Relaxed structures from a DFT study of these cases:
- a C vacancy with added 2 H near the interface of SiO2 on the polar faces of 4H-SiC
- a C vacancy near the interface of SiO2 on the polar faces of 4H-SiC

They can include metastable forms and reference structures, such as a clean host or a free molecule. Learned potentials proposed many of the starting structures, and made any amorphous part.

A periodic cell (C90H10O63Si120, charge -1, net moment 1 μB), relaxed in r2SCAN:
283
Lattice="11.0972 0 0 -0.4268 11.089 0 -0.8096 0.6209 25.9901" pbc="T T T"
C 4.063 4.636 0.491
C 4.932 1.635 0.63
C 3.172 7.625 0.611
C 10.851 0.108 0.746
C 7.963 1.038 0.718
C 1.886 2.381 0.739
C 0.973 5.3 0.712
C 6.161 6.862 0.681
C 8.278 9.024 0.686
C 2.318 10.559 0.739
C 10.014 3.05 0.767
C 7.035 3.889 0.757
C 9.184 6.065 0.799
C 0.183 8.287 0.785
C 5.306 9.814 0.764
Si 3.625 2.898 1.22
Si 2.755 5.854 1.157
Si 6.599 2.174 1.33
Si 5.742 5.129 1.279
Si 7.856 7.32 1.341
Si 4.881 8.084 1.318
Si 1.895 8.817 1.327
Si 7.036 10.318 1.257
Si 4.035 11.041 1.345
Si 1.46 0.66 1.363
Si 0.605 3.577 1.367
Si 8.739 4.317 1.376
Si -0.224 6.584 1.422
Si 9.985 9.497 1.366
Si 9.635 1.362 1.48
C 3.62 2.899 3.141
C 2.752 5.845 3.104
C 1.469 0.667 3.24
C 6.599 2.149 3.213
C 0.617 3.607 3.241
C 8.738 4.357 3.244
C 5.732 5.112 3.175
C 7.878 7.318 3.22
C 4.883 8.068 3.197
C 1.904 8.804 3.211
C 10.002 9.519 3.245
C 7.038 10.309 3.174
C 4.037 11.033 3.219
C 9.606 1.385 3.311
C -0.221 6.571 3.273
Si 6.175 0.426 3.842
Si 3.185 1.176 3.837
Si 5.314 3.387 3.821
Si 2.337 4.13 3.799
Si 7.441 5.593 3.846
Si 4.451 6.338 3.811
Si 1.498 7.072 3.84
Si 6.594 8.569 3.829
Si 3.608 9.299 3.845
Si 0.213 1.894 3.91
Si 8.306 2.632 3.873
Si 10.447 4.843 3.882
Si 9.584 7.803 3.882
Si 0.621 10.026 3.871
Si 8.729 10.75 3.89
C 6.175 0.414 5.729
C 3.186 1.171 5.731
C 8.31 2.634 5.744
C 5.317 3.382 5.713
C 2.334 4.136 5.696
C 7.446 5.595 5.734
C 4.457 6.339 5.712
C 1.494 7.074 5.733
C 6.593 8.564 5.727
C 3.608 9.29 5.729
C 0.205 1.896 5.783
C 10.446 4.85 5.758
C 9.588 7.808 5.762
C 0.625 10.03 5.763
C 8.727 10.755 5.77
Si 6.601 2.142 6.345
Si 3.602 2.909 6.338
Si 1.488 0.67 6.402
Si 9.583 1.396 6.388
Si 0.643 3.629 6.379
Si 8.732 4.361 6.37
Si 5.733 5.107 6.356
Si 2.764 5.844 6.374
Si -0.213 6.578 6.371
Si 7.868 7.327 6.364
Si 4.887 8.061 6.366
Si 1.91 8.796 6.384
Si 10.015 9.533 6.4
Si 7.017 10.279 6.396
Si 4.037 11.008 6.352
C 6.6 2.136 8.211
C 3.596 2.914 8.203
C 8.736 4.357 8.242
C 5.732 5.109 8.235
C -0.208 6.583 8.243
C 7.867 7.334 8.238
C 4.035 10.992 8.228
C 1.491 0.674 8.289
C 9.578 1.394 8.258
C 0.652 3.628 8.255
C 2.762 5.841 8.268
C 4.889 8.057 8.257
C 1.912 8.797 8.272
C 10.017 9.54 8.28
C 7.015 10.284 8.287
Si 4.868 1.655 8.74
Si 6.996 3.856 8.845
Si 9.167 6.112 8.835
Si 7.866 0.929 8.936
Si 1.935 2.408 8.937
Si 10.047 3.109 8.859
Si 4.038 4.606 8.921
Si 1.059 5.346 8.915
Si 6.169 6.824 8.896
Si 3.191 7.562 8.92
Si 0.204 8.303 8.906
Si 8.301 9.052 8.911
Si 5.309 9.775 8.927
Si 2.344 10.524 8.915
Si -0.654 11.274 8.918
H 4.677 1.791 10.208
C 10.07 3.099 10.718
C 7 3.855 10.69
C 9.173 6.12 10.684
C 7.858 0.95 10.841
C 1.973 2.422 10.841
C 4.04 4.636 10.822
C 1.058 5.345 10.822
C 6.181 6.812 10.792
C 3.192 7.565 10.825
C 0.2 8.297 10.794
C 8.304 9.054 10.803
C 5.318 9.721 10.825
C 2.344 10.52 10.804
C -0.647 11.286 10.807
Si 8.742 4.349 11.119
Si 1.513 0.699 11.417
H 5.436 0.976 11.425
Si 5.774 5.077 11.399
Si -0.249 6.562 11.405
Si 7.89 7.301 11.395
Si 1.906 8.798 11.428
Si 10.025 9.553 11.403
Si 7.013 10.293 11.442
Si 9.58 1.434 11.457
Si 0.647 3.615 11.463
Si 2.77 5.835 11.462
Si 4.91 8.027 11.468
Si 6.523 2.228 11.566
Si 3.754 2.9 11.619
Si 4.028 10.892 11.582
C 8.743 4.332 12.846
C 1.496 0.681 13.281
C 5.821 5.072 13.295
C -0.278 6.537 13.308
C 7.908 7.272 13.294
C 1.883 8.795 13.307
C 10.023 9.562 13.275
C 7.022 10.278 13.338
C 9.596 1.452 13.439
C 0.573 3.627 13.419
C 2.783 5.858 13.376
C 4.921 8.041 13.42
C 6.651 2.176 13.502
C 4.019 10.94 13.493
C 3.572 2.953 13.604
Si 7.645 5.437 13.816
Si 8.373 2.879 13.928
Si 10.208 4.795 13.861
Si 4.553 6.289 13.939
Si 1.427 7.073 13.909
Si 9.603 7.817 13.857
Si 0.626 10.049 13.895
Si 8.733 10.781 13.936
Si 6.177 0.416 14.008
Si 3.178 1.153 14
Si 0.236 1.876 13.996
Si 5.356 3.41 14.027
Si 6.663 8.523 13.968
Si 2.242 4.201 14.09
Si 3.557 9.197 14.072
C 8.756 4.431 15.172
H 1.268 7.155 15.357
O 9.54 7.951 15.493
O 0.662 10.208 15.549
O 6.063 0.375 15.631
O 2.957 1.006 15.638
O 4.759 6.171 15.582
O 6.985 8.561 15.609
O 8.732 10.522 15.575
O 0.426 1.66 15.667
O 5.559 3.657 15.662
O 1.908 4.537 15.699
O 3.31 8.9 15.687
Si 8.482 9.009 16.136
Si 1.522 0.542 16.235
H 8.748 4.49 16.257
Si 5.164 4.936 16.559
H 10.394 1.762 17.084
Si 2.362 5.138 17.131
Si 6.214 0.738 17.174
O 2.411 6.753 17.177
Si 3.067 8.236 17.15
O 7.438 1.78 17.332
O 3.846 4.564 17.427
O 6.229 5.332 17.71
O 8.733 8.96 17.712
O 4.878 1.459 17.765
O 4.534 8.171 17.822
O 1.2 11.511 17.844
O 6.068 10.414 17.936
O 10.016 1.563 17.955
O 2.096 9.12 18.103
Si 8.598 2.163 18.385
O 1.476 4.572 18.367
O 8.693 3.785 18.533
O 8.932 6.488 18.72
Si 5.561 9.063 18.675
Si 8.375 7.996 18.952
Si 1.469 10.342 18.955
O 6.766 8.071 19.092
Si 4.551 2.217 19.161
O 2.985 2.59 19.309
Si 5.859 5.053 19.297
O 5.474 3.492 19.439
Si 8.682 5.083 19.5
Si 1.873 3.69 19.677
O 0.053 10.029 19.661
O 8.163 1.456 19.779
H 4.808 5.93 19.805
O 4.816 9.537 20.019
O 0.521 2.983 20.23
O 7.215 5.236 20.171
O 2.485 10.694 20.194
O 4.973 1.16 20.305
O 9.04 8.598 20.285
O 9.794 4.872 20.649
Si 4.04 10.77 20.689
Si 10.083 9.703 20.824
O 2.428 4.641 20.902
Si 8.661 1.174 21.281
Si -0.529 3.608 21.308
O 9.249 10.997 21.326
O 9.502 2.487 21.742
O 1.047 6.705 21.748
O -0.234 9.037 22.08
O 7.341 0.934 22.209
Si 1.641 5.255 22.183
O 4.502 10.678 22.243
O 0.393 4.234 22.511
Si 0.19 7.644 22.753
Si 5.617 11.529 23.07
O 9.96 6.802 23.192
O 2.522 5.528 23.514
O 5.227 1.586 23.832
O 1.139 7.919 24.042
O 8.832 4.461 24.085
O 4.092 3.704 24.205
O 2.623 1.58 24.348
O 9.776 2.035 24.308
O 5.08 5.99 24.296
O 3.936 8.181 24.253
O 6.676 8.25 24.259
O 2.387 10.114 24.317
O 8.707 10.379 24.317
O 6.159 10.656 24.303
O 0 11.236 24.316
Si 9.588 5.879 24.459
Si 3.676 5.182 24.601
Si 4.07 2.211 24.741
Si 5.323 7.514 24.806
Si 2.442 8.561 24.756
Si 7.317 9.671 24.826
Si 1.5 11.317 24.889
Si 9.635 11.626 24.875
Si 8.802 3.123 25.033
O 7.453 2.137 25.308
O -0.095 5.668 25.27
O 8.544 6.764 25.338
H 0.994 3.013 25.634
H 6.259 4.499 25.653
H -0.65 8.861 25.68
H 4.465 10.445 25.662

A periodic cell (C90H10O63Si120, charge -1, net moment 1 μB), relaxed in r2SCAN:
283
Lattice="11.0972 0 0 -0.4268 11.089 0 -0.8096 0.6209 25.9901" pbc="T T T"
C 4.063 4.635 0.491
C 4.932 1.634 0.63
C 3.172 7.625 0.611
C 10.851 0.108 0.746
C 7.963 1.038 0.718
C 1.886 2.381 0.739
C 0.973 5.3 0.712
C 6.161 6.862 0.681
C 8.278 9.024 0.685
C 2.318 10.559 0.739
C 10.014 3.05 0.767
C 7.035 3.889 0.757
C 9.184 6.065 0.799
C 0.183 8.287 0.785
C 5.306 9.814 0.764
Si 3.625 2.898 1.22
Si 2.755 5.854 1.157
Si 6.599 2.173 1.33
Si 5.742 5.129 1.279
Si 7.856 7.319 1.341
Si 4.881 8.083 1.318
Si 1.895 8.816 1.327
Si 7.036 10.318 1.257
Si 4.035 11.04 1.345
Si 1.46 0.66 1.363
Si 0.605 3.577 1.367
Si 8.739 4.316 1.375
Si -0.224 6.583 1.422
Si 9.985 9.497 1.365
Si 9.635 1.362 1.48
C 3.62 2.899 3.141
C 2.752 5.845 3.104
C 1.469 0.666 3.24
C 6.599 2.149 3.213
C 0.617 3.607 3.241
C 8.738 4.356 3.244
C 5.732 5.112 3.174
C 7.878 7.318 3.22
C 4.882 8.068 3.197
C 1.904 8.803 3.211
C 10.002 9.519 3.245
C 7.038 10.309 3.173
C 4.037 11.032 3.219
C 9.606 1.385 3.311
C -0.221 6.571 3.273
Si 6.175 0.426 3.842
Si 3.185 1.176 3.837
Si 5.314 3.387 3.821
Si 2.337 4.129 3.799
Si 7.441 5.593 3.845
Si 4.451 6.338 3.811
Si 1.497 7.072 3.84
Si 6.594 8.569 3.829
Si 3.608 9.299 3.845
Si 0.213 1.894 3.91
Si 8.306 2.632 3.873
Si 10.447 4.843 3.882
Si 9.584 7.803 3.882
Si 0.621 10.026 3.87
Si 8.729 10.75 3.89
C 6.175 0.414 5.728
C 3.186 1.171 5.731
C 8.31 2.633 5.745
C 5.317 3.382 5.713
C 2.334 4.135 5.696
C 7.446 5.595 5.734
C 4.457 6.339 5.712
C 1.494 7.074 5.733
C 6.593 8.564 5.726
C 3.608 9.289 5.729
C 0.205 1.896 5.783
C 10.446 4.85 5.758
C 9.588 7.808 5.761
C 0.626 10.03 5.763
C 8.727 10.755 5.769
Si 6.6 2.142 6.345
Si 3.602 2.908 6.339
Si 1.489 0.67 6.402
Si 9.583 1.396 6.388
Si 0.643 3.629 6.379
Si 8.732 4.361 6.37
Si 5.733 5.107 6.356
Si 2.763 5.844 6.374
Si -0.213 6.578 6.371
Si 7.868 7.326 6.364
Si 4.887 8.061 6.366
Si 1.911 8.796 6.384
Si 10.015 9.533 6.399
Si 7.017 10.279 6.396
Si 4.038 11.008 6.352
C 6.6 2.136 8.212
C 3.597 2.914 8.203
C 8.736 4.357 8.242
C 5.732 5.109 8.235
C -0.208 6.583 8.243
C 7.867 7.334 8.238
C 4.035 10.992 8.227
C 1.491 0.674 8.289
C 9.578 1.394 8.258
C 0.652 3.628 8.255
C 2.762 5.841 8.268
C 4.889 8.057 8.257
C 1.912 8.797 8.272
C 10.017 9.54 8.28
C 7.015 10.284 8.287
Si 4.868 1.655 8.74
Si 6.996 3.856 8.845
Si 9.167 6.112 8.835
Si 7.866 0.929 8.937
Si 1.935 2.408 8.937
Si 10.047 3.109 8.859
Si 4.038 4.606 8.922
Si 1.059 5.346 8.915
Si 6.169 6.824 8.896
Si 3.191 7.562 8.92
Si 0.204 8.303 8.906
Si 8.3 9.052 8.911
Si 5.309 9.775 8.926
Si 2.344 10.524 8.915
Si -0.654 11.274 8.918
H 4.675 1.784 10.208
C 10.07 3.099 10.718
C 7.001 3.855 10.69
C 9.173 6.121 10.684
C 7.857 0.951 10.841
C 1.973 2.422 10.841
C 4.04 4.636 10.822
C 1.058 5.345 10.822
C 6.181 6.812 10.791
C 3.192 7.565 10.825
C 0.2 8.298 10.794
C 8.304 9.055 10.803
C 5.318 9.721 10.825
C 2.343 10.52 10.804
C -0.647 11.286 10.807
Si 8.742 4.349 11.119
Si 1.513 0.699 11.417
H 5.437 0.974 11.428
Si 5.774 5.077 11.399
Si -0.249 6.562 11.405
Si 7.89 7.302 11.395
Si 1.906 8.798 11.428
Si 10.025 9.554 11.402
Si 7.013 10.293 11.441
Si 9.58 1.434 11.457
Si 0.647 3.615 11.463
Si 2.77 5.835 11.462
Si 4.91 8.027 11.467
Si 6.522 2.228 11.566
Si 3.755 2.901 11.619
Si 4.028 10.892 11.582
C 8.743 4.333 12.846
C 1.496 0.682 13.281
C 5.82 5.072 13.295
C -0.278 6.537 13.308
C 7.908 7.273 13.294
C 1.882 8.795 13.307
C 10.023 9.562 13.275
C 7.022 10.279 13.338
C 9.596 1.453 13.44
C 0.573 3.628 13.419
C 2.783 5.859 13.376
C 4.921 8.042 13.42
C 6.65 2.176 13.502
C 4.019 10.94 13.493
C 3.571 2.953 13.605
Si 7.645 5.438 13.816
Si 8.373 2.879 13.928
Si 10.207 4.796 13.861
Si 4.552 6.289 13.939
Si 1.427 7.073 13.909
Si 9.603 7.818 13.857
Si 0.626 10.05 13.895
Si 8.733 10.782 13.936
Si 6.177 0.417 14.008
Si 3.177 1.153 14
Si 0.236 1.877 13.996
Si 5.356 3.411 14.027
Si 6.663 8.524 13.968
Si 2.241 4.201 14.09
Si 3.557 9.197 14.072
C 8.755 4.432 15.172
H 1.268 7.155 15.357
O 9.54 7.951 15.493
O 0.662 10.208 15.549
O 6.063 0.374 15.631
O 2.957 1.006 15.638
O 4.759 6.171 15.582
O 6.985 8.561 15.609
O 8.732 10.522 15.575
O 0.426 1.66 15.667
O 5.558 3.657 15.662
O 1.908 4.538 15.699
O 3.309 8.9 15.687
Si 8.482 9.009 16.136
Si 1.522 0.542 16.235
H 8.747 4.491 16.257
Si 5.164 4.936 16.559
H 10.393 1.758 17.084
Si 2.362 5.139 17.131
Si 6.215 0.737 17.174
O 2.412 6.753 17.178
Si 3.068 8.236 17.15
O 7.436 1.782 17.332
O 3.846 4.564 17.427
O 6.23 5.333 17.709
O 8.733 8.96 17.712
O 4.877 1.456 17.767
O 4.535 8.173 17.822
O 1.2 11.512 17.844
O 6.072 10.414 17.936
O 10.014 1.56 17.954
O 2.096 9.121 18.103
Si 8.597 2.163 18.385
O 1.476 4.572 18.367
O 8.695 3.784 18.533
O 8.932 6.488 18.719
Si 5.562 9.064 18.675
Si 8.376 7.996 18.952
Si 1.469 10.343 18.955
O 6.767 8.071 19.093
Si 4.551 2.216 19.161
O 2.986 2.591 19.309
Si 5.86 5.052 19.296
O 5.476 3.49 19.435
Si 8.682 5.083 19.5
Si 1.873 3.691 19.677
O 0.053 10.028 19.66
O 8.161 1.456 19.779
H 4.809 5.928 19.806
O 4.817 9.539 20.018
O 0.521 2.983 20.23
O 7.215 5.235 20.171
O 2.485 10.695 20.194
O 4.971 1.162 20.308
O 9.041 8.598 20.285
O 9.795 4.872 20.649
Si 4.04 10.771 20.69
Si 10.083 9.703 20.824
O 2.428 4.641 20.901
Si 8.66 1.174 21.281
Si -0.529 3.608 21.308
O 9.248 10.997 21.325
O 9.502 2.487 21.741
O 1.047 6.705 21.749
O -0.234 9.037 22.08
O 7.34 0.934 22.209
Si 1.641 5.255 22.183
O 4.501 10.677 22.243
O 0.393 4.233 22.511
Si 0.19 7.645 22.753
Si 5.617 11.529 23.07
O 9.959 6.802 23.192
O 2.522 5.528 23.514
O 5.227 1.585 23.833
O 1.139 7.919 24.042
O 8.832 4.461 24.084
O 4.091 3.704 24.205
O 2.622 1.58 24.348
O 9.776 2.035 24.308
O 5.08 5.99 24.295
O 3.936 8.18 24.253
O 6.676 8.25 24.259
O 2.387 10.114 24.317
O 8.707 10.379 24.317
O 6.159 10.656 24.303
O 0 11.235 24.316
Si 9.588 5.879 24.459
Si 3.676 5.182 24.601
Si 4.07 2.21 24.741
Si 5.323 7.513 24.806
Si 2.442 8.56 24.755
Si 7.317 9.671 24.825
Si 1.499 11.317 24.889
Si 9.634 11.626 24.875
Si 8.802 3.123 25.033
O 7.453 2.137 25.308
O -0.095 5.668 25.27
O 8.544 6.764 25.338
H 0.994 3.013 25.634
H 6.259 4.499 25.653
H -0.65 8.861 25.68
H 4.465 10.444 25.662

A periodic cell (C90H10O63Si120), relaxed in r2SCAN:
283
Lattice="11.0972 0 0 -0.4268 11.089 0 -0.8096 0.6209 25.9901" pbc="T T T"
C 4.07 4.637 0.489
C 4.938 1.636 0.628
C 3.18 7.626 0.61
C 10.859 0.109 0.743
C 7.97 1.04 0.715
C 1.893 2.382 0.739
C 0.98 5.301 0.711
C 6.169 6.865 0.679
C 8.286 9.025 0.684
C 2.325 10.56 0.737
C 10.022 3.051 0.766
C 7.043 3.891 0.754
C 9.192 6.068 0.796
C 0.19 8.288 0.785
C 5.312 9.816 0.764
Si 3.632 2.9 1.214
Si 2.762 5.855 1.152
Si 7.043 10.32 1.25
Si 6.606 2.175 1.323
Si 5.749 5.132 1.272
Si 7.863 7.322 1.336
Si 4.888 8.085 1.312
Si 1.902 8.818 1.323
Si 4.041 11.043 1.34
Si 1.467 0.66 1.359
Si 0.613 3.578 1.364
Si 8.747 4.319 1.368
Si -0.217 6.585 1.419
Si 9.992 9.498 1.361
Si 9.644 1.362 1.473
C 3.628 2.9 3.14
C 2.76 5.846 3.106
C 1.476 0.668 3.24
C 6.608 2.152 3.209
C 0.627 3.608 3.244
C 8.748 4.362 3.239
C 5.74 5.116 3.172
C 7.885 7.321 3.22
C 4.889 8.071 3.196
C 1.911 8.805 3.212
C 10.009 9.521 3.245
C 7.045 10.311 3.171
C 4.043 11.035 3.218
C 9.616 1.385 3.308
C -0.212 6.573 3.274
Si 6.182 0.428 3.832
Si 3.192 1.179 3.831
Si 5.321 3.392 3.81
Si 2.347 4.129 3.798
Si 7.45 5.596 3.838
Si 4.459 6.342 3.805
Si 1.505 7.072 3.835
Si 6.601 8.572 3.822
Si 3.614 9.301 3.838
Si 0.221 1.895 3.906
Si 8.319 2.636 3.856
Si 10.457 4.844 3.877
Si 9.592 7.805 3.877
Si 0.628 10.027 3.866
Si 8.735 10.752 3.884
C 6.179 0.42 5.723
C 3.192 1.175 5.734
C 8.329 2.641 5.727
C 5.327 3.389 5.706
C 2.349 4.132 5.707
C 7.456 5.599 5.732
C 4.464 6.344 5.712
C 1.502 7.073 5.733
C 6.598 8.569 5.727
C 3.612 9.292 5.728
C 0.213 1.896 5.786
C 10.46 4.85 5.758
C 9.595 7.81 5.762
C 0.631 10.031 5.765
C 8.731 10.758 5.77
Si 6.623 2.154 6.306
Si 3.621 2.906 6.338
Si 5.742 5.115 6.344
Si 4.039 11.01 6.339
Si 1.493 0.67 6.398
Si 9.588 1.399 6.38
Si 0.656 3.627 6.378
Si 8.746 4.365 6.359
Si 2.773 5.845 6.37
Si -0.205 6.578 6.365
Si 7.875 7.332 6.358
Si 4.892 8.067 6.36
Si 1.914 8.794 6.377
Si 10.019 9.535 6.395
Si 7.019 10.284 6.387
C 6.634 2.159 8.158
C 3.631 2.903 8.232
C 8.753 4.364 8.239
C 5.741 5.122 8.231
C -0.201 6.581 8.244
C 7.871 7.343 8.238
C 4.028 10.997 8.227
C 1.492 0.673 8.297
C 9.579 1.398 8.261
C 0.672 3.62 8.264
C 2.772 5.839 8.272
C 4.889 8.068 8.262
C 1.91 8.791 8.27
C 10.016 9.543 8.283
C 7.009 10.294 8.288
Si 4.933 1.647 8.688
Si 7.012 3.873 8.82
Si 9.172 6.12 8.829
Si 7.856 0.944 8.915
Si 1.961 2.397 8.937
Si 10.06 3.109 8.855
Si 4.055 4.612 8.914
Si 1.067 5.344 8.912
Si 6.172 6.842 8.887
Si 3.191 7.562 8.917
Si 0.198 8.3 8.902
Si 8.296 9.063 8.907
Si 5.299 9.792 8.917
Si 2.331 10.511 8.912
Si -0.661 11.277 8.915
H 5.144 1.681 10.136
C 10.089 3.098 10.72
C 7.017 3.908 10.675
C 9.166 6.132 10.681
C 7.758 0.993 10.842
C 4.064 4.648 10.823
C 1.064 5.337 10.826
C 6.174 6.86 10.79
C 3.183 7.562 10.83
C 0.164 8.279 10.796
C 8.277 9.083 10.804
C 5.275 9.794 10.837
C 2.256 10.449 10.806
C -0.688 11.299 10.81
C 2.055 2.392 10.853
Si 8.761 4.367 11.116
Si 1.483 0.679 11.425
H 4.346 1.164 11.43
Si 5.79 5.128 11.399
Si -0.26 6.551 11.408
Si 7.886 7.323 11.397
Si 1.853 8.752 11.435
Si 10.003 9.556 11.407
Si 9.541 1.454 11.468
Si 0.673 3.605 11.47
Si 2.77 5.839 11.469
Si 4.891 8.052 11.479
Si 6.981 10.322 11.455
Si 6.49 2.347 11.559
Si 3.808 2.961 11.641
Si 3.889 10.795 11.612
C 8.745 4.328 12.844
C 1.487 0.67 13.286
C 5.825 5.075 13.295
C -0.285 6.526 13.311
C 7.904 7.275 13.294
C 1.868 8.773 13.319
C 10.014 9.559 13.278
C 7.012 10.281 13.344
C 9.584 1.452 13.444
C 0.582 3.615 13.423
C 2.786 5.844 13.38
C 4.914 8.04 13.427
C 6.636 2.18 13.486
C 3.998 10.908 13.506
C 3.599 2.925 13.576
Si 7.651 5.439 13.817
Si 8.37 2.878 13.928
Si 10.208 4.787 13.864
Si 4.555 6.287 13.95
Si 1.417 7.052 13.923
Si 9.598 7.814 13.863
Si 0.615 10.036 13.907
Si 8.725 10.778 13.945
Si 6.165 0.411 14.009
Si 3.164 1.132 14.017
Si 0.229 1.866 14.004
Si 5.368 3.418 14.05
Si 6.659 8.522 13.976
Si 2.249 4.187 14.09
Si 3.542 9.169 14.1
C 8.75 4.423 15.172
H 1.259 7.115 15.371
O 9.536 7.948 15.496
O 6.043 0.401 15.624
O 2.944 1.016 15.646
O 4.768 6.17 15.586
O 6.982 8.56 15.611
O 0.661 10.204 15.556
O 8.726 10.518 15.579
O 0.417 1.651 15.669
O 5.559 3.664 15.673
O 1.956 4.493 15.698
O 3.297 8.88 15.704
Si 8.479 9.006 16.148
Si 1.512 0.537 16.252
H 8.738 4.477 16.258
Si 5.174 4.945 16.581
H 10.393 1.774 17.102
Si 2.37 5.117 17.142
Si 6.213 0.733 17.179
O 2.401 6.732 17.171
Si 3.057 8.217 17.174
O 7.445 1.765 17.328
O 3.859 4.567 17.444
O 6.242 5.337 17.722
O 8.735 8.956 17.719
O 4.881 1.456 17.771
O 4.527 8.151 17.833
O 6.059 10.393 17.909
O 1.202 11.502 17.853
O 10.015 1.554 17.966
O 2.083 9.105 18.113
Si 8.596 2.158 18.393
O 1.474 4.542 18.359
O 8.691 3.781 18.525
O 8.936 6.484 18.717
Si 5.559 9.052 18.676
Si 8.377 7.989 18.961
Si 1.466 10.332 18.971
O 6.767 8.063 19.087
Si 4.558 2.212 19.172
O 2.993 2.584 19.311
Si 5.873 5.048 19.314
O 5.487 3.486 19.438
Si 8.693 5.077 19.499
Si 1.874 3.676 19.683
O 0.047 10.024 19.665
O 8.154 1.453 19.783
H 4.82 5.923 19.821
O 4.821 9.537 20.015
O 0.528 2.964 20.237
O 7.23 5.229 20.18
O 2.488 10.686 20.2
O 4.977 1.154 20.312
O 9.038 8.593 20.293
O 9.814 4.864 20.637
Si 4.044 10.764 20.697
Si 10.079 9.7 20.833
O 2.427 4.642 20.893
Si 8.658 1.173 21.286
Si -0.522 3.6 21.311
O 9.245 10.996 21.327
O 9.5 2.488 21.741
O 1.053 6.707 21.746
O -0.232 9.038 22.085
O 7.34 0.932 22.213
Si 1.645 5.255 22.18
O 4.507 10.668 22.248
O 0.4 4.232 22.51
Si 0.197 7.644 22.753
Si 5.619 11.524 23.075
O 9.967 6.8 23.19
O 2.529 5.528 23.508
O 5.229 1.581 23.834
O 1.145 7.919 24.042
O 8.837 4.464 24.085
O 4.1 3.705 24.203
O 2.624 1.584 24.348
O 9.784 2.037 24.306
O 5.088 5.99 24.294
O 3.943 8.181 24.252
O 6.686 8.249 24.257
O 2.396 10.116 24.317
O 8.713 10.38 24.315
O 6.164 10.655 24.31
O 0.006 11.233 24.314
Si 9.595 5.88 24.458
Si 3.683 5.183 24.595
Si 4.073 2.212 24.738
Si 5.331 7.515 24.801
Si 2.449 8.561 24.752
Si 7.325 9.67 24.822
Si 1.505 11.318 24.885
Si 9.641 11.626 24.87
Si 8.81 3.124 25.029
O 7.461 2.137 25.306
O -0.088 5.666 25.271
O 8.556 6.772 25.338
H 1 3.014 25.634
H 6.266 4.502 25.649
H -0.642 8.862 25.68
H 4.47 10.447 25.662
